First-principles data

| compound | system | functional | remark | result |
|---|---|---|---|---|
| 2-atom Ir nucleus on low-cristobalite SiO2(101) carrying 4.9 Si-H surface species per nm² | lowest energy found, reactions with the surface allowed | r²SCAN+rVV10 | it reacts with the surface, and a lower structure may well be missing | d_min(Ir-Ir) in the cluster 2.39 angstrom; nearest-neighbour distance to surface H 1.54 angstrom; Σq_Bader over the cluster atoms -1.09 e; sum of the Hirshfeld spin moments of the cluster atoms 0.0 μ_B; cluster–support adhesion energy, E_adh (gas-phase cluster fixed in the adsorbed geometry as reference, positive for binding) 5.64 eV |
| monoclinic HfO2 | F incorporated on the O sublattice neighboring N incorporated on the O sublattice, global-minimum configuration found for each charge state | HSE06 | not checked against measurements | lowest principal value of the force dipole tensor at defect charge q = 0 (positive when it dilates the crystal) 0.0 eV; intermediate eigenvalue of the elastic dipole tensor in charge state 0 (positive for lattice expansion) 1.9 eV; highest principal component of the elastic dipole tensor, P_max (charge state 0, positive for expansion of the host) 5.1 eV |